Simulation summary

At the transition-state theory on rev-vdW-DF2//r2SCAN+rVV10 level, the reaction Hf(OtBu)4 → Hf(OtBu)3* + OtBu* (Hf(OtBu)4 = tetrakis(tert-butoxo)hafnium) on amorphous WO3 with 4.1 OH per nm² (a model of tungsten's native oxide) (1.46 nm² cell, gas at 10 Pa) (remark: this method missed its lab check on sticking probabilities; a higher saddle may lie on the way; one patch of a glass that a learned potential made; with estimated vibrations) shows a log k (base 10, k in s⁻¹) for the surface reaction from the adsorbed state at 250 °C of 9.6.
According to r²SCAN, an H atom (neighbours Zn at 1.64 Å (which has 3 O), Zn at 1.73 Å (4 O); nearest O at 2.68 and 2.73 Å) at an O vacancy holding one H (charge 0; as H on metal; the missing O was bonded to 4 Zn; nearest metals Zn at 1.5 Å, Zn at 2.3 Å, Zn at 2.9 Å, Zn at 3.1 Å and Zn at 3.2 Å) in a-InGaZnO (In:Ga:Zn = 1:1:4) (remark: not checked against measurements; a learned potential made the glass; it may ionize in a larger cell; this form is never the stable one in HSE06) has a Fermi contact term of the ¹H hyperfine interaction of 21.8 MHz, a ¹H A-tensor principal value (smallest by absolute value) of 20.2 MHz, a principal value of A(¹H) with the second-largest magnitude of 20.6 MHz and an A_max(¹H) (hyperfine principal value of largest magnitude) of 24.6 MHz.
At the B3LYP-D4/C-PCM with no outer waters level, the [Co(C3H3NS)(H2O)5]2+ cation in aqueous media (octahedral, quartet, ligand bound by 1 ring N; ligand, in any protonation state: thiazole) shows a length of the O–H bond to the most positive H atom of 0.971 Å, a zero-point energy of 471.2 kJ/mol and a number of atoms directly bonded to the cobalt atom of 6.
At the r2SCAN on r2SCAN+rVV10 geometries level, the reaction Si-Si + H2 → Si-H + H-Si of one molecule with one Si-Si bond in hydrogenated amorphous silicon (a-Si:H) containing 10% hydrogen (H12Si108 supercell) (cleaving one typical 2.44 Å bond, attacked Si 4-fold and leaving Si 4-fold coordinated by Si, angles to the bond at the leaving atom 99°, 107° and 132°) (remark: the same calculation in r2SCAN+rVV10 missed its lab check on reaction energies; a learned potential made the glass; some cells of the glass have a lower form) shows a ΔEr with respect to the isolated gas molecule and the empty glass host (exothermic if < 0) of 0.80 eV.
At the r²SCAN level, an O atom (bonded to 2 In and 1 Ga; 3.65 Å from the defect) at an O vacancy holding two H (charge +2; as one H on metal and a hydroxyl; the missing O was bonded to 2 In and 1 Zn; nearest metals In at 2.0 Å, In at 2.3 Å, Zn at 2.7 Å, Ga at 3.4 Å and Ga at 3.6 Å) in InGaZnO4 (amorphous) (remark: not checked against measurements; a learned potential made the glass; the structure isn't a minimum in HSE06; without the cell's charged background, about 0.2 eV higher per unit of positive charge; with the core hole its sign may differ) shows an initial-state oxygen 1s core-electron binding energy minus its mean value in the film without defects of 0.14 eV and an O 1s binding energy shift in the initial-state approximation, relative to the same atom without the defect of 0.15 eV.
At the B2GP-PLYP-D3(BJ)//ωB97X-D3(BJ) level, the gas-phase ion-pair formation e⁻ + Ta(NtBu)Cl3 → TaCl3⁻ + NtBu⁺ (rearranged) + e⁻ (remark: not checked against measurements; the double hybrid and the other functionals disagree; a ground state's spin is unsure) shows a reaction threshold energy from thermochemistry at 0 K of 11.41 eV.
At the LAK on r2SCAN geometries level, an O atom (bonded to 3 In; 3.89 Å from the defect) at interstitial H (charge -1; as H on metal; nearest metals In at 1.9 Å, In at 2.3 Å, In at 2.7 Å, In at 3.2 Å and Ga at 3.4 Å) in amorphous In-Ga mixed oxide with a molar In-to-Ga ratio of 1:1 (remark: such values missed their lab check; a learned potential made the glass; usually not the lowest form at this charge) shows a ¹⁷O QCC (C_Q) of 4.26 MHz.
According to r²SCAN, V2Al5Ge5 (Cmcm) (r2SCAN structure, axes a < c < b) has a G/A (ballistic) across (111) of 0.230 ×10¹⁵ S/m².